compound  symmetry  system  method  computed Eg [eV]  experiment
KI  -  (001) slab, thickness ≈ 11 Å  optB88-vdW  4.11  -
ordered InSe0.75S0.25  Pmn21  two-dimensional (2D) nanosheet, 2-layer stack  HSE06@PBE  1.76  -
Mg2Ge  -  (111) slab, ~11 Å thick, outermost Mg replaced by Be  PBE0@PBE  1.40  -
ordered InSe0.5S0.5  P3m1  two-dimensional (2D) nanosheet, 4-layer stack  HSE06  1.58  -
Pb4Hf2ZrSnO12  Amm2  -  PBEsol  2.23  -
HfSiC2(11-20) surface  P3m1  5.0 Å thick layer  PBE  0.00  -
CdS(11-20) surface  P63/mmc  11.5 Å thick layer  HSEsol  2.26  bulk CdS (hexagonal (greenockite)): band gap 2.42 eV (direct)
α-quartz BeF2  -  -  HSE06@PBE  10.86  -